Calculated properties

At the harmonic transition-state theory on optB88-vdW//rev-vdW-DF2 level, HCHO(ads) → CH2(ads) + O(ads) on Rh(111) at a CO precoverage of 9.9 nm⁻² (surface cell area 1.01 nm²) (remark: the same calculation in rev-vdW-DF2 missed its lab check on clean surfaces' barriers) shows a log10(kf/s⁻¹) at 200 °C of -3.8, a log10(kf/s⁻¹) at 300 °C of -1.0, a log10(kf/s⁻¹) at 400 °C of 0.9, a base-10 logarithm of the per-site reverse rate constant in s⁻¹ at 300 °C and unit coverages of 2.6 and a log10 of the reactive sticking probability at 300 °C, assuming no blocking by the layer of -10.8.

At the harmonic transition-state theory on optB88-vdW//rev-vdW-DF2 level, MoO2Br2* → MoOBr2* + O* on Mo(321) with 10.8 × 10¹⁴ O atoms/cm² present beforehand (surface cell area 1.11 nm²) (remark: the same calculation in rev-vdW-DF2 missed its lab check on clean surfaces' barriers; the layer rearranges into a higher form than its reference, and a lower one may exist; the barrier may be too high, as the path starts above the reactants' lowest state; the saddle has no imaginary mode on a rigid slab; the surface itself rearranges; may be too fast, as any rise to the separated fragments isn't counted) shows a log10(kf/s⁻¹) at 200 °C of 0.3, a log10(kf/s⁻¹) at 300 °C of 2.4 and a log10(kf/s⁻¹) at 400 °C of 3.9.

According to harmonic transition-state theory on rev-vdW-DF2, CH3CH2CH2* → CH3CHCH2* + H* on Ir(100) (remark: this method missed its lab check on barriers) has a log10(kf/s⁻¹) at 200 °C of 11.2, a log10(kf/s⁻¹) at 300 °C of 11.5, a log10(kf/s⁻¹) at 400 °C of 11.6 and a base-10 logarithm of the per-site reverse rate constant in s⁻¹ at 300 °C and unit coverages of 5.3.

At the harmonic transition-state theory on rev-vdW-DF2 level, the dissociation of adsorbed CH3CH2I into CH2CH2I* and H* on Ru(0001) bearing 2.9 trimethylenemethane per nm² (1.02 nm² cell, tmm: trimethylenemethane) (remark: this method missed its lab check on clean surfaces' barriers; further bonds break past the saddle) shows a log10(kf/s⁻¹) at 200 °C of 4.2, a log10(kf/s⁻¹) at 300 °C of 5.5, a log10(kf/s⁻¹) at 400 °C of 6.5 and a log10 of the reactive sticking probability at 300 °C, assuming no blocking by the layer of -8.0.